First-principles data

1. Zr₅Zn₄Al in No. 123: HSE12s (remark: doubtful: it relaxed to a cell whose proportions differ from the given one's by over 8%) N(E) within ~0.2 eV of E_F 0.411 states/eV per atom
2. CdMn₃Se₂Te₂ in No. 160: LDA (remark: not the ground state; doubtful: it includes the strain energy of another functional's geometry) enthalpy of formation 0.14 eV/atom